First-principles data

DFT-PBEsol gives hexagonal tantalum nitride (TaN) (space group P6<sub>3</sub>/mmc) (remark: doubtful) a mean Fermi velocity of 4.794 10⁵ m/s.

revPBE predicts that hcp Re (space group P63/mmc) (remark: doubtful) has a mean Fermi velocity of 5.157 10⁵ m/s.

DFT-r2SCAN predicts that AuCu3-type ScIn<sub>3</sub> (space group Pm-3m) (remark: doubtful) has a mean Fermi velocity of 6.138 10⁵ m/s.

DFT-PBE gives tetragonal intermetallic IrCuAl<sub>2</sub> (space group P4/mmm) (remark: doubtful) a mean Fermi velocity of 6.663 10⁵ m/s.

DFT-PBEsol predicts that AuCu3-type YIn<sub>3</sub> (under biaxial strain of -3% in the (001) plane) (remark: doubtful) has a mean Fermi velocity of 6.763 10⁵ m/s.

DFT-PBEsol predicts that ZrOs (space group Pm-3m) (remark: doubtful) has a mean Fermi velocity of 9.351 10⁵ m/s.

DFT-r2SCAN gives trigonal intermetallic W<sub>2</sub>Ta (space group P-3m1) (remark: doubtful) a mean Fermi velocity of 7.376 10⁵ m/s.

DFT-PBE predicts that Ag (space group Fm-3m) has a mean Fermi velocity of 13.88 10⁵ m/s.

DFT-PBEsol gives WC-type ZrTe (-1.2% strain applied along the [0001] axis) a mean Fermi velocity of 2.900 10⁵ m/s, an energy relative to the unstrained cell of 1.404 meV/atom and a uniaxial stress, positive in tension of -1.508 GPa.

DFT-r2SCAN predicts that B11 TiAg (under biaxial strain of +3% in the (001) plane) (remark: doubtful) has a mean Fermi velocity of 3.242 10⁵ m/s and an energy relative to the unstrained cell of 13.78 meV/atom.

DFT (LDA) predicts that D022 VAl3 (space group I4/mmm) (at 3 GPa) has a mean Fermi velocity of 2.185 10⁵ m/s.

DFT-PBEsol gives PtCoO<sub>2</sub> delafossite (under biaxial strain of +1.5% in the (0001) plane) a mean Fermi velocity of 6.195 10⁵ m/s.

DFT (LDA) gives L11 NiCu a mean Fermi velocity of 3.646 10⁵ m/s, a largest spin moment on one atom of 0.000 μB, a Drude plasma energy (mean over directions) of 5.579 eV, a Drude plasma energy (in the basal plane) of 5.939 eV, a Drude plasma energy (along c) of 4.778 eV and a resistivity times mean free path, ρλ (mean over directions) of 6.948 10⁻¹⁶ Ω m².

WC predicts that cubic intermetallic CdIn<sub>2</sub> (space group Fm-3m) (remark: doubtful) has a mean Fermi velocity of 13.14 10⁵ m/s.

DFT-r2SCAN gives L12 Ag<sub>3</sub>Au (same cell size and shape as Ag<sub>3</sub>In) a mean Fermi velocity of 10.68 10⁵ m/s, a Drude plasma energy (mean over directions) of 8.117 eV and a resistivity times mean free path, ρλ (mean over directions) of 10.22 10⁻¹⁶ Ω m².

WC predicts that cubic intermetallic RuCu<sub>2</sub>Al (space group F-43m) (same cell size and shape as NiCu<sub>2</sub>Al) has a mean Fermi velocity of 5.651 10⁵ m/s.

LAK predicts that tetragonal intermetallic TiAl<sub>3</sub> (space group P4/mmm) (remark: doubtful) has a mean Fermi velocity of 4.195 10⁵ m/s.

DFT-r2SCAN predicts that hexagonal intermetallic AuIn<sub>2</sub>Sn (space group P-6m2) (same cell size and shape as AuAg<sub>2</sub>Sn) (remark: doubtful) has a mean Fermi velocity of 11.34 10⁵ m/s.

DFT (LDA) gives cubic intermetallic TiNbMoAl (space group F-43m) (same cell size and shape as TiNbMoRu) a mean Fermi velocity of 2.412 10⁵ m/s.

DFT-PBE gives tetragonal intermetallic Ag<sub>2</sub>CuIn (space group I-4m2) (same cell size and shape as Ag<sub>2</sub>CuAl) (remark: doubtful) a mean Fermi velocity of 11.09 10⁵ m/s.

DFT-PBE gives L12 LaPd<sub>3</sub> (-3.6% biaxial strain parallel to (001), zero out-of-plane strain) a mean Fermi velocity of 7.458 10⁵ m/s.

AM05 predicts that cubic ReO<sub>3</sub> (under biaxial strain of -3% in the (111) plane) has a mean Fermi velocity of 9.031 10⁵ m/s, an energy relative to the unstrained cell of 23.76 meV/atom and a mean in-plane stress, positive in tension of -9.647 GPa.

DFT (LDA) gives CrB-type CaSi (at p = 2 GPa) (remark: doubtful) a mean Fermi velocity of 3.418 10⁵ m/s.

DFT-r2SCAN predicts that cubic intermetallic WNb (space group Pm-3m) (remark: doubtful) has a mean Fermi velocity of 7.901 10⁵ m/s.

DFT (LDA) predicts that NiCu2Ag (space group P4/mmm) (on the lattice of NiCu2Zn) (remark: doubtful) has a mean Fermi velocity of 5.865 10⁵ m/s.

DFT-PBEsol predicts that cubic intermetallic WRe (space group Pm-3m) (remark: doubtful) has a mean Fermi velocity of 6.009 10⁵ m/s.

DFT-r2SCAN predicts that B2 IrAl (space group Pm-3m) (-1.5% biaxial strain in the (001) plane) (remark: doubtful) has a mean Fermi velocity of 3.822 10⁵ m/s.

DFT-PBE predicts that TiCu2Al (space group P2/m) (on the lattice of NiCu2Al) (remark: doubtful) has a mean Fermi velocity of 2.706 10⁵ m/s.

DFT-r2SCAN gives CsCl-type MgPd (space group Pm-3m) (+2% biaxial strain parallel to (001), zero out-of-plane strain) (remark: doubtful) a mean Fermi velocity of 6.602 10⁵ m/s and an energy relative to the unstrained cell of 7.208 meV/atom.

LDA (VWN) gives PtCu (space group P-6m2) a mean Fermi velocity of 7.314 10⁵ m/s, a Drude plasma energy (mean over directions) of 6.956 eV, a Drude plasma energy (in the basal plane) of 7.682 eV, a Drude plasma energy (along c) of 5.209 eV, a resistivity times mean free path, ρλ (mean over directions) of 8.024 10⁻¹⁶ Ω m² and a resistivity times mean free path, ρλ (in the basal plane) of 6.820 10⁻¹⁶ Ω m².

DFT-PBEsol gives tetragonal vanadium silicide (VSi<sub>3</sub>) (space group I4/mmm) (remark: doubtful) a mean Fermi velocity of 3.238 10⁵ m/s.

DFT-PBE gives L12 Ni<sub>3</sub>Ge (+2.4% strain along [111], no Poisson relaxation) a mean Fermi velocity of 1.564 10⁵ m/s, an energy relative to the unstrained cell of 6.081 meV/atom and a uniaxial stress, positive in tension of 7.114 GPa.